Simulation summary

According to GGA-PBEsol, RuAg3 (P-6m2) (remark: without LO-TO splitting) has a highest zone-center phonon of 201 cm⁻¹. According to PET-MAD-S 1.6 (machine-learned potential), Sr2CdSb2 (Cmc2_1, #36) (+0.5% uniaxial strain along [001]) (remark: without LO-TO splitting) has a highest zone-center phonon of 158 cm⁻¹.